Calculated properties

compound, space group, functional, remark, B/G ratio, longitudinal speed of sound [km s⁻¹], transverse sound velocity [km s⁻¹], average speed of sound [km s⁻¹], Θ_D [K], minimum lattice thermal conductivity κ_min [W/(m·K)]
orthorhombic PbVO3Cl, "Pnma, #62", r2SCAN+rVV10, -, 2.25, 3.60, 1.91, 2.13, 254, 0.66
Sr4HfP4, P-43n, r2SCAN+rVV10, -, 2.02, 4.47, 2.44, 2.72, 265, 0.55
orthorhombic Sc3InO, "Cmcm, #63", r²SCAN, "metallic, and in good metals electrons carry most of the heat", 1.46, 6.22, 3.72, 4.12, 467, 1.1
Ca2Y2Pd3, R-3m, r²SCAN, "metallic, and in good metals electrons carry most of the heat", 2.47, 3.82, 1.96, 2.19, 225, 0.51
Sc10Ga3Ge3, P-62m, r²SCAN, "metallic, and in good metals electrons carry most of the heat", 1.25, 6.23, 3.87, 4.27, 464, 1.0
orthorhombic perovskite SrZrO3, "Pnma, #62", r²SCAN, -, 1.78, 7.18, 4.07, 4.52, 560, 1.5
Cr3C2, Pnma, r²SCAN, "metallic, and in good metals electrons carry most of the heat", 1.31, 8.49, 5.22, 5.76, 827, 2.4
monoclinic Ca2CrZrO6, "P21/c, #14", r2SCAN+U, -, 1.81, 8.28, 4.67, 5.20, 682, 1.9